Simulation summary

[r²SCAN] TiAs4O12 (Pbcn): net magnetization = 0.00 μB per atom
[r2SCAN+U] orthorhombic Fe2GaO2(BO3) (Pbam) (remark: the magnetic order is undecided): net magnetization = 0.44 μB per atom
[r2SCAN+rVV10] orthorhombic Ag5Sb (Cmmm): net magnetization = 0.00 μB per atom
[r²SCAN] cubic Mg2Ni4C (Fd-3m): net magnetization = 0.00 μB per atom